PBEsol predicts that barium disulfide (space group C2/c) (+2% biaxial strain in the (001) plane) has a strain-induced change in total energy of 3.492 meV/atom and an average in-plane normal stress (+ tensile, − compressive) of 1.014 GPa.
GLLB-SC predicts that GeSi$_3$ (space group Cm) (-1.5% uniaxial strain along [100]) has a calculated energy band gap of 0.73 eV.